Computed values

We ran optB88-vdW on BiCsNa2 (space group Pmmn, #59) and found that its lowest optical phonon at the zone centre (negative if imaginary) is 42.00 cm⁻¹.
We ran MACE-MPA-0 (machine-learned potential) on As4Ga5InNP (space group Pmm2, #25) and found that its lowest optical phonon at the zone centre (negative if imaginary) is 51.65 cm⁻¹.